Simulation summary

formula; space group; system; theory; remark; result
hawleyite (CdS); -; gold in an interstitial position; r²SCAN; -; Bader charge of the Au atom (defect charge +1) 0.02 e
Ru; P63/mmc; Mn_Ru-N_i pair, 96-site supercell, pair separation 1.90 Å, 2 common host neighbors, N coordinated by 5 Ru; r²SCAN; "not checked against measurements; the functionals find different magnetic states"; binding energy (positive if they attract) 0.556 eV
near-interface Ga vacancy, SiO2 on (1-100) GaN; -; GaN side of interface 2, d = 0.6 Å, NN = 3 N + 1 O; TASK; "one site in one model; includes a wider rearrangement of the stack; not converged with the cell's size; the same calculation in HSE06 missed its lab check"; transition level above valence band of GaN (0/-3) 2.23 eV
alpha-Al2O3; R-3c; pair made of aluminum-site magnesium and copper in an interstitial position, charge -1, spin 1/2, about C3 symmetry, nucleus: O with 4 Al at 1.81 to 2.00 Å, 4.38 Å from the atom with the most spin, mean of 3 alike; r2SCAN on HSE06 geometries; this charge is never the stable one; net spin on the atom (in its Voronoi cell) 0.005 electrons
vapor-phase protolysis CpRh(CH2=CH2)2 + PH3 → Rh(C2H4)2(PH2) + CpH; -; -; PW6B95-D3(BJ)//ωB97X-D3(BJ); the same calculation in ωB97M-V missed its lab check on activation energies; activation enthalpy at 298 K (from separated reactants, singlet path) 131.3 kJ/mol
non-crystalline As2Se3; -; one CO molecule; PBE0-D3(BJ) on r2SCAN+rVV10 geometries; "not checked against measurements; a learned potential made the glass; in some cells a lower path may be missing, or one of the path's saddles is unconfirmed, so the barrier may be too low"; "barrier to permeation (highest point of the easiest path through the glass, relative to the free gas, median over 5 cells) 0.73 eV; barrier to diffusion (highest point of the easiest path through the glass, relative to the lowest site, median over 5 cells) 0.91 eV"
H2 adsorbed on Ir(111) precovered with hexafluoroacetylacetonate at 2.5 per nm²; -; 1.61 nm² cell, hfac: hexafluoroacetylacetonate; RPBE//rev-vdW-DF2; "the same calculation in rev-vdW-DF2 missed its lab check on clean surfaces; an adsorbed state may be short-lived; only a state on top of the layer, and a chemisorbed one may have been missed; it may split as it lands"; adsorption energy (negative if bound) 0.00 eV
one Ta atom filling a single Si vacancy in the uppermost plane of the Co/Si-terminated CoSi2 (110) facet; -; -; rev-vdW-DF2; this method missed its lab check on pure metals; "substitution energy (Ta taken from solid Ta, Si returned to solid Si) 1.07 eV; segregation energy (from the like site 3.8 Å deep, negative if this site is favored) 0.57 eV"
In-Ga-Zn oxide (amorphous, 5:1:3 metal atomic ratio); -; "O atom (bonded to 2 In and 2 Zn; 2.80 Å from the defect) at an O vacancy (charge +2; the missing O was bonded to 2 In and 2 Zn; nearest metals In at 2.1 Å, Zn at 2.4 Å, In at 2.5 Å, Zn at 2.7 Å and Zn at 2.9 Å)"; r²SCAN; "not checked against measurements; a learned potential made the glass; includes a lasting rearrangement of the glass; without the cell's charged background, about 0.2 eV higher per unit of positive charge; with the core hole its sign may differ"; "initial-state O 1s binding-energy shift (relative to its element's mean in the defect-free film) 0.14 eV; initial-state O 1s binding-energy shift (relative to the same atom without the defect) 0.06 eV"
a single Mg adatom on Fe(100); -; -; RPBE; the same calculation in r2SCAN+rVV10 missed its lab check on barriers; "hopping diffusion barrier in the easiest direction 0.234 eV; barrier for exchange with a surface atom 0.629 eV"
reaction 4 TiCpCl3(g) + 30 H2(g) → Ti(s) + 3 TiCl4(g) + 20 CH4(g); -; -; r2SCAN+rVV10//rev-vdW-DF2; this method missed its lab check, putting depositions too far uphill; "electronic reaction energy -21.41 eV; reaction free energy with each gas at 1 bar (200 °C) -11.76 eV; reaction free energy with each gas at 1 bar (300 °C) -10.68 eV; reaction free energy with each gas at 1 bar (400 °C) -9.49 eV"
amorphous In-Zn oxide (In:Zn = 1:5); -; "O atom (bonded to 2 In and 2 Zn; 2.83 Å from the defect) at interstitial H (charge -1; as H on metal; nearest metals Zn at 1.6 Å, Zn at 1.7 Å, Zn at 2.4 Å, Zn at 2.5 Å and In at 3.1 Å)"; r²SCAN; "such values missed their lab check; a learned potential made the glass; usually not the lowest form at this charge"; "quadrupole coupling C_Q of ¹⁷O 3.04 MHz; field-gradient asymmetry η 0.16"
Si2W; I4/mmm; chlorine trapped by the silicon vacancy, Cl coordinated by 5 W and 5 Si; PBEsol on rescaled r2SCAN geometries; not checked against measurements; "binding energy of interstitial Cl to the vacancy (positive if they attract, without zero-point energy) 6.61 eV; binding energy of interstitial Cl to the vacancy (positive if they attract, with zero-point energy from r2SCAN) 6.64 eV"
In-Ga-Zn oxide (amorphous, 2:3:1 metal atomic ratio); -; "O atom (bonded to 1 In, 1 Ga and 1 Zn; 3.58 Å from the defect) at an O vacancy holding two H (charge +2; as one H on metal and a hydroxyl; the missing O was bonded to 1 In and 2 Ga; nearest metals Ga at 1.8 Å, In at 2.2 Å, Ga at 2.5 Å, Ga at 3.4 Å and Ga at 3.8 Å)"; HSE06 on r2SCAN geometries; "such values missed their lab check; a learned potential made the glass"; quadrupole coupling C_Q of ¹⁷O 6.15 MHz
amorphous In-Ga-O with In:Ga = 1:2; -; "11 O atoms (those within 4 Å of the defect) at an O vacancy holding one H (charge +1; as H on metal; the missing O was bonded to 3 Ga; nearest metals Ga at 1.7 Å, Ga at 1.9 Å, Ga at 2.2 Å, In at 3.2 Å and Ga at 3.7 Å)"; r²SCAN; "not checked against measurements; a learned potential made the glass; includes a lasting rearrangement of the glass; without the cell's charged background, about 0.2 eV higher per unit of positive charge"; mean initial-state O 1s binding-energy shift (relative to the same atoms without the defect) 0.16 eV
lanthanum- and hydrogen-doped tetragonal ZrO2 (space group P42/nmc) with La on 3.12% of the cation sites and H on 1.56% of the anion sites; -; fully relaxed Zr31LaO63H supercell, one special quasi-random structure; r2SCAN+rVV10; -; "mean Bader charge of La 2.12 e; mean Bader charge of Zr 2.69 e; mean Bader charge of O -1.35 e; mean Bader charge of H -0.62 e"
wurtzite GaN; P63mc; gallium-site platinum, charge +2, spin 1/2, about Cs symmetry, nucleus: Pt with 4 N at 1.96 to 1.98 Å, part of the defect and with the most spin; PBEsol on HSE06 geometries; "transition-metal guests' couplings missed their lab check; much of the isotropic part may be the PAW potential's error; the orbital term is left out, and may be large"; isotropic ¹⁹⁵Pt hyperfine coupling a -575 MHz
H–N bond scission in adsorbed NH to give adatoms on Rh(211) precovered with NH at 9.4 nm⁻²; -; slab cell with a surface area of 1.07 nm²; optB88-vdW//rev-vdW-DF2; "the same calculation in rev-vdW-DF2 missed its lab check on clean surfaces' barriers; the layer rearranges into a higher form than its reference, and a lower one may exist"; reverse activation barrier from the separately adsorbed products 0.59 eV
rutile O2Ti; -; titanium-site ruthenium, charge +3, spin 1/2, about Cs symmetry, nucleus: O with 3 Ti at 1.93 to 2.03 Å, 3.56 Å from the atom with the most spin, mean of 2 alike; PBEsol on HSE06 geometries; -; "isotropic ¹⁷O hyperfine coupling a -1.02 MHz; axial ¹⁷O hyperfine coupling b (A∥ = a + 2b) -2.35 MHz; quadrupole coupling eQVzz/h of ¹⁷O -1.16 MHz; net spin on the atom (in its Voronoi cell) 0.014 electrons"
Mo solute at the Rh(111)∥bcc-Ta(110) CSL interface; -; Γ = 1/0.75 atoms/nm², 6:5 interface supercell, twisted by 19.5°, Ta lattice strained -0.4% and -2.4%; GGA-PBEsol; "the same calculation in r2SCAN missed its lab check; an idealized interface, with no sites tried inside the Ta; the conductor would break within itself first"; Rice-Wang change in the work of separation per solute atom (negative if embrittling) (solute on the Rh fracture surface) -0.44 eV
OsSi; Pm-3m; free-standing (100) nanofilm (thickness 1.03 nm), conduction along [011] at 300 K, 7 layers of atoms, each face ending in silicon; RPBE on rescaled r2SCAN geometries; "not checked against measurements; functionals differ widely on its moments"; "ballistic conductance per width (Fermi level shifted by -0.2 eV) 10.2 G₀/nm; ballistic conductance per width (Fermi level shifted by -0.1 eV) 10.8 G₀/nm; ballistic conductance per width (Fermi level shifted by +0.1 eV) 11.6 G₀/nm; ballistic conductance per width (Fermi level shifted by +0.2 eV) 10.3 G₀/nm"
1T-HfS2; P-3m1; hafnium-site cobalt; r2SCAN+rVV10; this charge state isn't settled; "distance from the Co atom to its nearest neighbour, S (charge -2) 2.50 Å; displacement of the Co atom from the lattice site (charge -2) 0.00 Å"
rutile SnO2; P42/mnm; Cd on Sn's site, net spin 3 μB at charge +1 and 2 μB at charge 0, in a metastable form at charge 0; HSE06 + one-dimensional multiphonon theory; "from an extrapolated curve; other routes probably dominate; such values missed their lab check badly, and real capture can be far faster"; "direct multiphonon capture cross-section at 300 K (electron capture at charge +1) 9.5e-24 cm²; direct multiphonon capture cross-section at 150 K (electron capture at charge +1) 2.3e-24 cm²; direct multiphonon capture cross-section at 450 K (electron capture at charge +1) 7.6e-23 cm²; direct multiphonon capture coefficient at 300 K (electron capture at charge +1) 2.3e-16 cm³/s; activation energy of the capture cross-section near 300 K (electron capture at charge +1) 0.10 eV"
Mo3Si; Pm-3n; Os on Si's site; r²SCAN; -; "Bader charge of Os -1.23 e; magnetic moment of Os 0 μB; relaxation volume 4.0 Å³; shortest Os-Mo distance 2.75 Å"